formula, system, theory, mean length of its Al-Al bonds to the surface (before the kick) [Å], net atomic charge from Bader analysis of the Al atom about to be kicked [e], mean Bader charge ⟨q_Al⟩ of its bonding partners before the recoil [e]
bare Al(111), "recoil ejection of Al from the surface, kick 25° from the outward normal at a random open azimuth to the Al atom, which has 9 Al-Al bonds to the surface and is outermost, 0.83 nm² cell at 0 K", DFT-r2SCAN, 2.83, 0.01, 0.00